Computed values

cluster of 4 Mo atoms on the bare IrO₂(110) surface, no reaction with the surface; GGA-PBEsol (remark: the same calculation in r2SCAN+rVV10 missed its lab check; may include a change of the surface itself; rests on an intact structure that is metastable against reacting with the surface; the thin slab distorts); energy of the heaped or upright form relative to the flat-lying form: 0.51 eV
gas-phase reaction Cu(iPr-amd)2 → Cu(iPr-amd) + iPr-amd, iPr-amd: N,N'-diisopropylacetamidinato; a collision-limit estimate on PBE0-D3(BJ) (remark: not checked against measurements); log10 of the upper-bound first-order rate constant (s⁻¹) in the high-pressure limit at 400 °C: -0.3
P substituting for the Ge atom at a dangling-bond site (three Ge back bonds) near the GeO₂/Ge(001) interface, distance from interface 1 into the Ge: 0.8 Å; HSE (remark: one site in one model); net spin magnetic moment in charge state 0: 0.00 Bohr magnetons; shortest interatomic distance from the P atom to a bonded neighbour, Ge, charge state 0: 2.332 Å; atomic charge of P in the intrinsic atomic orbital basis, charge state 0: -0.16 e
ordered Hf₀.₅Zr₀.₅O₂ in Pc, No. 7, Ta_Hf–Y_Hf complex, atomically ordered alloy, global-minimum geometry for each charge state q; r²SCAN (remark: the supercell may bias an open shell's anisotropy; not checked against measurements); lowest eigenvalue of the elastic dipole tensor in charge state -1, with the Fermi level at the VBM (positive for lattice expansion): 4.2 eV; median eigenvalue of Pij for q = -1 and EF = Ev (positive = lattice expansion): 7.3 eV; highest principal component of the elastic dipole tensor, P_max (charge state -1, Fermi level at the valence band maximum, positive for expansion of the host): 10.8 eV
A-type lanthanum oxide, N_O, μ_tot(q = +3) = 2 μB, μ_tot(q = +2) = 1 μB; HISS + one-dimensional multiphonon theory with HSE06 coupling (remark: one charge is never the lowest (negative U); the host also self-traps holes; such values missed their lab check badly, and real capture can be far faster); direct multiphonon hole capture cross-section at 300 K, charge state +2: 7.9e-19 cm²
zinc-blende ZnS in F4̄3m, No. 216, Ruᵢ; r²SCAN; minimum Ru–Zn interatomic distance in charge state +2: 2.60 Å; minimum Ru–Zn interatomic distance in charge state +1: 2.54 Å; minimum Ru–Zn interatomic distance in charge state 0: 2.49 Å; minimum Ru–S interatomic distance in charge state -1: 2.31 Å; minimum Ru–S interatomic distance in charge state -2: 2.34 Å
rutile SnO2 in P42/mnm, Os on Sn's site, in its lowest form at each charge; DD-r2SCAN (remark: not checked against measurements); relaxation volume ΔV_rel of the 0 charge state: -3.2 Å^3
H₂O adsorbed on Ir(211) with a precoverage of 1.8 CH₂CHCH₂ nm⁻², supercell area of 1.09 nm²; rev-vdW-DF2 (remark: this method missed its lab check on clean surfaces); surface binding energy of the adsorbate, Eb (negative if bound): -0.57 eV; shift in adsorption energy vs. the clean surface (positive if weaker): 0.15 eV
adsorbate-free Mo(110), C atom (in C8H21N2Si; bonded to N and 3 C; one of 2 alike) of reacted SiH2(NHtBu)2 (split into C8H21N2Si (on Mo) and H (on Mo)), coverage = 0.65/nm2; PBEsol ΔSCF on r2SCAN+rVV10 geometries (remark: not checked against measurements; other products may be lower); core-level C 1s binding-energy shift (relative to C bonded to N and 3 C in gaseous SiH2(NHtBu)2, after adding the adsorbate-free surface's work function): -0.41 eV
the reaction HfBr3* → HfBr2* + Br* on Si-terminated HfSi(210) (axes b < c < a); harmonic transition-state theory on r2SCAN+rVV10//rev-vdW-DF2 (remark: the same calculation in rev-vdW-DF2 missed its lab check on barriers; the saddle has no imaginary mode on a rigid slab); log10 of the forward rate constant in s⁻¹ at 200 °C: 4.9; log10 of the forward rate constant in s⁻¹ at 300 °C: 6.2; log10 of the forward rate constant in s⁻¹ at 400 °C: 7.1; log10 of the site-normalized backward rate constant in s⁻¹ at unit coverages, 300 °C: 11.4
displacement of one H₂O from aqueous [Ce(H₂O)₈]³⁺ by SO₃²⁻ to form [Ce(SO₃)(H₂O)₇]⁺, ligand, in any protonation state: sulfite; ωB97M-V/SMD//B3LYP-D4 with no outer waters (remark: this method missed its lab check; the method's mean absolute error on like measurements is 9.3 log units); log₁₀ K_bind (25 °C): 16.9; standard molar Gibbs energy of reaction at 25 °C: -96.3 kJ/mol
2-atom Ta nanocluster on the adsorbate-free NiSi(010) surface (Pnma, b the shortest lattice vector), lowest-energy isomer located, incl. any surface reaction; r2SCAN+rVV10 (remark: this method missed its lab check; may include a change of the surface itself; it reacts with the surface, and a lower structure may well be missing; the thin slab distorts; the surface is metastable, as it has a lower form); per-atom dissociation energy of the supported cluster into isolated adatoms: 0.35 eV; E_form per atom (vs. bulk metal): 0.05 eV
amorphous indium-gallium oxide (2:1 In:Ga), Ga atom (bonded to 6 O; 3.80 Å from the defect) at an O vacancy (charge 0; the missing O was bonded to 4 In; nearest metals In at 1.6 Å, In at 2.2 Å, In at 2.2 Å, In at 2.6 Å and In at 3.6 Å); HSE06 on r2SCAN geometries (remark: such values missed their lab check; a learned potential made the glass); ⁷¹Ga C_Q: -16.2 MHz
(0001) surface of β-Si₃N₄ with NH₂ and NH coverages of 6.0 and 6.0 nm⁻², adsorbed product of the step N-H* + NiCp2 → N-Ni(C5H5)* + CpH, coverage = 0.67/nm2; r2SCAN on r2SCAN+rVV10 geometries (remark: the product may have lower forms); adsorption-induced vacuum level shift ΔE_vac (relative to the surface without adsorbate): 0.87 eV
interstitial H in amorphous In-Sn-Zn-O with an In:Sn:Zn atomic ratio of 3:1:2, simulation cell of 145 atoms, sample ID 5, Fermi level at the conduction band bottom, energies vs. ½H₂; HSE (remark: a learned potential made the glass; the activation energy is too high, to judge by measurements on In-Ga-Zn oxides); combined formation (lowest) and long-range migration energy, E_f + Eb, in the +1 charge state: -0.25 eV
reaction SiH2Cl2* → SiHCl2* + H* on Si-terminated MnP-type RhSi(011) (axes b < a < c) precovered with 4.4 PF3 per nm², supercell area of 1.58 nm²; harmonic transition-state theory on RPBE//rev-vdW-DF2; log10 of the site-normalized backward rate constant in s⁻¹ at unit coverages, 300 °C: 11.4; log10 of the unblocked reaction probability per gas-surface encounter at 300 °C (no blocking by the layer): -19.5
gas-phase ion-pair formation e⁻ + ScCl2(NEt2) → ScCl2⁻ + NEt2⁺ (rearranged) + e⁻; PBE0-D3(BJ)//ωB97X-D3(BJ) (remark: not checked against measurements); thermochemical reaction threshold ΔE(0 K): 7.55 eV
HO₂⁻ cleavage of the Si–N bond in Si(OH)₃–NHSi(OH)₃ (Si3N4 cluster model) in aqueous solution, without O–O bond scission, with 3 extra explicit water molecules and 1 M etchant, via an associative route; ωB97M-V/SMD//B3LYP-D4 (remark: this method missed its lab check; ωB97M-V's Si-N barriers are far below those from measured etch rates); gas-phase ΔEel part of the activation Gibbs energy at 25 °C: 40.4 kJ/mol; solvation contribution to the Gibbs free energy of activation (implicit solvent, 25 °C): 9.9 kJ/mol; ZPE part of the Gibbs barrier (25 °C): -4.6 kJ/mol; ΔH‡_thermal (25 °C, excl. ZPE): -3.1 kJ/mol; −TΔS‡ at 25 °C: 6.7 kJ/mol
adsorbate-free Cu(100), Si atom (in Cl3Si; bonded to 3 Cl, and to Cu of the surface) of reacted SiCl4 (split into Cl3Si (on Cu) and Cl (on Cu)), coverage = 0.99/nm2; RPBE ΔSCF on r2SCAN+rVV10 geometries (remark: its lab check passed, but had no case like this; other products may be lower); EB(Si 2p3/2) (EF = 0, calibrated to one experimental line): 101.49 eV
substrate-free Hf₀.₅Zr₀.₅O₂ film 6 cation layers thick, cut parallel to the (101) plane of the tetragonal P42/nmc crystal, indices based on a 3.6 × 3.6 × 5.2 Å cell, Hf/Zr alternating planes, bare surfaces, 2 Lu at Hf sites with 1 V_O per 45 Å² cell, dopants in the central layers; LDA on r2SCAN+rVV10 geometries (remark: not checked against measurements; the doped film is only metastable; includes a rearrangement of a face); energy of solution of Lu from cubic bixbyite Lu₂O₃, releasing monoclinic HfO₂: -0.083 eV per Lu; absolute change in vacuum-level offset upon doping: 0.38 eV
clean, distorted cubic TaN(100) surface, surface Ta atom (bonded to 5 N, and to Ga of the adsorbate; 0.7 Å below the adsorbate-free surface's top heavy atom) beside reacted GaCl3 (split into Cl2Ga (on Ta) and Cl (on Ta)), coverage = 0.65/nm2; r2SCAN ΔSCF on r2SCAN+rVV10 geometries (remark: its lab check passed, but had no case like this; the thin slab distorts; the surface is metastable, as it has a lower form; the slab is probably too thin, so it may be 0.4 eV off; its calibration, in a metal, may not carry over; other products may be lower); EB(Ta 4f7/2) (EF = 0, calibrated to one experimental line): 23.68 eV
F-43m CdTe host with nitrogen incorporated at 6.25% of the tellurium lattice positions (9.0×10²⁰ cm⁻³), neutral dopant repeated periodically, cell clamped at the dopant-free r2SCAN+rVV10 lattice, SO coupling ignored; HSE06 on r2SCAN geometries (remark: not checked against measurements); Fermi level position below the valence band maximum: 0.182 eV; conduction band minimum relative to the Fermi level: 1.372 eV
3C-silicon carbide in F4̄3m, No. 216, Fe_C, q = +3, spin moment 3 μB, Fe relaxed off-site into an interstitial-vacancy-like configuration, defect density 1e20 cm⁻³, without phonon-carrier scattering; r2SCAN + T-matrix and Boltzmann transport (remark: this method missed its lab check on dopants that give free carriers; the defect's scattering is probably a little low; leaves out scattering by the defect's spin or reorientation; may not be converged in the phonon mesh); lattice thermal conductivity (LTC) at T = 200 K: 256 W m-1 K-1; lattice thermal conductivity (LTC) at T = 400 K: 145 W m-1 K-1; lattice thermal conductivity (LTC) at T = 600 K: 106 W m-1 K-1
sapphire (alumina), substitutional vanadium on the Al site, charge -1, spin 3/2, about C3 symmetry, nucleus: Al with 6 O at 1.80 to 2.00 Å, 3.23 Å from the atom with the most spin, mean of 3 alike; DD-PBE0 on HSE06 geometries (remark: the isotropic part lacks core polarization); isotropic ²⁷Al HFCC: 3.36 MHz; axial part b of the aluminum-27 hyperfine interaction (A∥ = A_iso + 2b): 0.61 MHz
the aqueous cleavage of the Si-N bond of SiH(OH)2-NHSiH3 (a cluster model of silicon nitride) by HF2⁻ with NH4⁺, 3 further explicit waters, etchant at 1 mol/L, its parts already together, associative path; ωB97M-V/SMD//B3LYP-D4 (remark: this method missed its lab check); Gibbs free energy of the product complex relative to the separated reactants at 25 °C: -20.9 kJ/mol
cubic Sc2O3 in Ia-3, interstitial N; G0W0@r2SCAN + r2SCAN relaxation energies (remark: a lower state may be missing; the host's gap may be too narrow; not converged with the cell's size; not checked against measurements); triple donor level (3+/2+) above Ev: 0.83 eV; acceptor level (0/-) above Ev: 3.08 eV
gaseous Mo(O2CH), name: (formato)molybdenum; G0W0@ωB97X-D3(BJ)//ωB97X-D3(BJ) (remark: not checked against measurements); binding energy of occupied level 7, counted from the highest, with levels of like energy grouped: 11.8 eV; binding energy of occupied level 8, counted from the highest, with levels of like energy grouped: 14.8 eV; binding energy of occupied level 9, counted from the highest, with levels of like energy grouped: 15.6 eV; binding energy of occupied level 10, counted from the highest, with levels of like energy grouped: 16.6 eV; binding energy of occupied level 11, counted from the highest, with levels of like energy grouped: 19.8 eV; binding energy of occupied level 12, counted from the highest, with levels of like energy grouped: 30.0 eV
stepped Si(001)-(2×1) (rebonded SB steps, otherwise clean), reaction GeH3* → GeH2* + H* (decomposition of an adsorbed fragment; the group's H moves to a surface Si atom that is two bonds from its site, and its Ge atom bonds to a surface Si atom that is bonded to its site) at two neighbouring rebonded atoms at a step's foot (Si-GeH3 and Si-H), 4.73 nm² supercell; rev-vdW-DF2//r2SCAN+rVV10 (remark: r2SCAN+rVV10 missed its lab check on barriers; a bare dimer is flat rather than buckled in some state; a spin crossing wasn't calculated; its electronic state is in doubt; the steps were kept buckled, though a level form with spins is lower in some methods); E_act: 0.53 eV; activation energy of the reverse reaction: 1.17 eV
one Br atom on free-standing graphene with a divacancy, transition-state structure for through-plane transport; r2SCAN+rVV10 (remark: bonds of the sheet break open); perpendicular distance to the sheet mid-plane: 1.03 Å; net atomic charge of Br from Bader analysis: 0.39 e; magnetic moment of Br inside the projector-augmented-wave sphere: 0.05 Bohr magnetons; minimum guest-to-sheet bromine–carbon distance r_min: 1.90 Å; maximum atomic displacement in the sheet: 0.78 Å; deformation energy E_def of the sheet: 2.88 eV
ferroelectric o-phase (Pca21) HfO₂ (001) layer between two grounded Mo (110) contacts, 8 cation planes thick, bcc Mo strained to fit the film, abrupt single-domain model, polarization counted from cubic fluorite, with 1/2 O removed for each outermost cation at its top interface; r2SCAN+rVV10 (remark: not checked against measurements; such voltages were far off in lab checks, mostly with the wrong sign); built-in bias Vbi (TE minus BE electron barrier, D = 0): -0.78 V
wurtzite Ga₀.₆₇Sc₀.₃₃N(0001) film sandwiched between C-terminated TiC(111) electrodes under short-circuit conditions, 8 cation planes across the film, ordered cation sublattice with zigzag chains of the minority species, film's in-plane lattice imposed on NaCl-type TiC, no domain walls; HSE06 band edges on the r2SCAN+rVV10 line-up (remark: this method missed its lab check; the electrode is strained by up to 6.3%; an electrode reconstructed; an interface reacted); conduction-band offset from the electrode Fermi level (P away from the interface): 1.78 eV; conduction-band offset from the electrode Fermi level (P toward the interface): 1.96 eV; p-type Schottky barrier with polarisation pointing away from the interface: 2.55 eV; hole barrier Φh at the interface with positive bound polarization charge: 2.37 eV
Si(OEt)4 adsorbed on hydroxylated monoclinic HfO2(001), with 7.6 bridging OH per nm², undissociated, 0.95 molecules/nm²; r2SCAN+rVV10; distortion energy of the surface on adsorption: 0.82 eV; adsorbate preparation energy: 3.08 eV; adsorbate-surface interaction energy E_int at the adsorbed geometry: -5.68 eV; non-local dispersion part of the adsorption energy: -0.92 eV